DFT results

formula; symmetry; system; functional; remark; result
otherwise H-saturated Si(001)(2×1); -; "reaction SiHCl(g) → SiHCl* (addition to dangling bonds; the Si atom bridges the two sites) at the two atoms of one dimer (bare Ge and bare Ge), 2.36 nm² cell"; RPBE//r²SCAN+rVV10; "r2SCAN+rVV10 missed its lab check on barriers; a barrierless path may exist; other bonds change too"; activation energy for the back reaction 0.06 eV
Ti2N; P42/mnm, No. 136; vacancy-mediated Cu diffusion, on Ti's site, paired with a vacancy of Ti; PBEsol on r²SCAN geometries; "not checked against measurements; activation energies built on it missed their lab check"; "activation energy for migration in three dimensions 2.32 eV; highest transition-state energy among the impurity hops, referenced to the ground-state impurity–vacancy complex 0.67 eV"
bare Ru(0001) versus amorphous Si3N4 with 4.3 NH2 and 4.3 NH per nm²; -; "initial uptake of bis(2,4-dimethylpentadienyl)ruthenium after the inhibitor bis(dimethylamino)dimethylsilane (100 Pa; a full layer wherever it stays), precursor at 10 Pa"; transition-state theory on r²SCAN+rVV10 (no better than guessing on published processes); "this method missed its lab check on sticking probabilities; first steps on ideal surfaces, not a film's selectivity; one patch of a glass that a learned potential made; the slab has a lower form; this approach missed its lab check on selectivity; uptake on Ru(0001) may be too high"; "log10[uptake rate on Ru(0001) / uptake rate on Si3N4] at 150 °C -7.3; log10[uptake rate on Ru(0001) / uptake rate on Si3N4] at 250 °C -7.6; log10[uptake rate on Ru(0001) / uptake rate on Si3N4] at 350 °C -7.4"
amorphous Ta2O5 surface with an OH density of 4.7 nm⁻²; -; reaction O-H* + Mo(PhEt)2 → O-Mo(PhEt)(PhEt·H)* (Mo(PhEt)2 = bis(ethylbenzene)molybdenum), 1.27 nm² cell, gas at 10 Pa; transition-state theory on HSE06-D3(BJ)//r²SCAN+rVV10; "r2SCAN+rVV10 missed its lab check on sticking probabilities; a lower path may exist; crowded by its periodic images; one patch of a glass that a learned potential made; the path runs on past a lower product; the product can fall back, so it assumes a further step that takes 1 s; the slab has a lower form"; "log10 of the site-normalized net reaction rate in s⁻¹ at 150 °C, with competing channels neglected -9.3; log10 of the site-normalized net reaction rate in s⁻¹ at 250 °C, with competing channels neglected -7.9; log10 of the site-normalized net reaction rate in s⁻¹ at 350 °C, with competing channels neglected -8.7; log10 of the site-normalized net reaction rate in s⁻¹ at 450 °C, with competing channels neglected -9.6"